First-principles data

Within HSE06 on r2SCAN+rVV10 geometries, a freestanding (011)-oriented ZrO₂ thin film 6 cation layers thick, cut from the ferroelectric orthorhombic Pca2_1 phase (c as the polar axis, 1×2 slab, 1 O²⁻ removed from the negative side and placed on the positive side in each 76 Å² cell) (remark: not checked against measurements) is found to have a surface formation energy (mean of both faces) of 1.45 J m⁻², a ΔE vs. bulk monoclinic (P21/c) of 632.9 meV per cation, a ΔE_bulk of the parent phase relative to the m-phase (P21/c) of 62.7 meV per cation and a vacuum level step across the film (positive-polarization side minus negative-polarization side) of 0.33 eV.